Calculated properties

Compound & Space group & Case & Method & Remark & Result \\
\hline
AuPt₂Ni₂Sc & Imm2, #44 & +0.8% biaxial strain in the (001) plane & r²SCAN+rVV10 & - & mean density of states in a window of roughly ±0.2 eV centred on EF 0.718 states/eV per atom; strain energy per atom 1.633 meV per atom; mean in-plane stress σ∥ (positive = tensile) 2.253 GPa \\
GaNi₂Cr & P4/mmm, #123 & - & GGA-PBEsol & - & mean density of states in a window of roughly ±0.2 eV centred on EF 0.733 states/eV per atom; average electron speed at the Fermi level 2.972 10⁵ m/s; spin polarisation of the electronic states near the Fermi level 20.72 %; G_VRH 73.66 GPa; Young's modulus (Voigt–Reuss–Hill average) 194.1 GPa; elastic stiffness constant C11 237.4 GPa \\
WTa5Al2 & P-4m2 & - & DFT-LDA & doubtful: the average over energy may be far from the value at the Fermi level itself, and can even change the other way & mean density of states in a window of roughly ±0.2 eV centred on EF 1.328 states/eV per atom \\
YGe₃ & Cmcm, #63 & at 4 GPa & HSE & - & mean density of states in a window of roughly ±0.2 eV centred on EF 0.282 states/eV per atom \\
NiS₂ & P6₃mc, #186 & -2.4% uniaxial strain along [11-20] & DFT-LDA & - & mean density of states in a window of roughly ±0.2 eV centred on EF 0.377 states/eV per atom \\
Zr₂HfS₃Te₃ & Cm, #8 & -2.4% biaxial strain in the (001) plane & r²SCAN+D3(BJ) & - & mean density of states in a window of roughly ±0.2 eV centred on EF 0.157 states/eV per atom; strain energy per atom 11.54 meV per atom; mean in-plane stress σ∥ (positive = tensile) -2.850 GPa \\
ReTi₂S₃Se₃ & Cm, #8 & on the lattice of Hf2ReS3Se3 & rVV10 & - & mean density of states in a window of roughly ±0.2 eV centred on EF 0.347 states/eV per atom \\
WNb2S6 & P-6m2 & at 1 GPa & mTASK & - & mean density of states in a window of roughly ±0.2 eV centred on EF 0.533 states/eV per atom \\
Bi₂Cu₃Co₃ & Amm2, #38 & - & vdW-DF2 & - & mean density of states in a window of roughly ±0.2 eV centred on EF 1.026 states/eV per atom; spin polarisation of the electronic states near the Fermi level -62.97 %; highest spin magnetic moment among all atomic sites 1.457 Bohr magnetons \\
BiAu₃Se₄ & I-42m, #121 & on the lattice of Ag3BiSe4 & GGA-PBEsol & - & mean density of states in a window of roughly ±0.2 eV centred on EF 0.594 states/eV per atom \\
rock-salt LaSb & Fm-3m & - & DFT-LDA & - & mean density of states in a window of roughly ±0.2 eV centred on EF 0.153 states/eV per atom; average electron speed at the Fermi level 4.860 10⁵ m/s \\
Al₃Ir₇ & C2/m, #12 & -2% biaxial strain in the (010) plane & r²SCAN & - & mean density of states in a window of roughly ±0.2 eV centred on EF 0.419 states/eV per atom; strain energy per atom 17.78 meV per atom; mean in-plane stress σ∥ (positive = tensile) -10.67 GPa \\
TaPt3 & Pm-3m & +2% biaxial strain in the (110) plane, other dimensions held & HSE & - & mean density of states in a window of roughly ±0.2 eV centred on EF 0.941 states/eV per atom; average electron speed at the Fermi level 3.371 10⁵ m/s \\
Zn₃AgPt₄ & I4/mmm, #139 & - & rMS-RPBEl & - & mean density of states in a window of roughly ±0.2 eV centred on EF 0.270 states/eV per atom \\
CoAg & P4/mmm, #123 & - & DFT-LDA & - & mean density of states in a window of roughly ±0.2 eV centred on EF 1.370 states/eV per atom; average electron speed at the Fermi level 2.596 10⁵ m/s; spin polarisation of the electronic states near the Fermi level -78.77 %; highest spin magnetic moment among all atomic sites 1.707 Bohr magnetons \\
FeIr6Cu & P4/mmm & -3.6% uniaxial strain along [110] & DFT-LDA & - & mean density of states in a window of roughly ±0.2 eV centred on EF 1.313 states/eV per atom; highest spin magnetic moment among all atomic sites 0.015 Bohr magnetons \\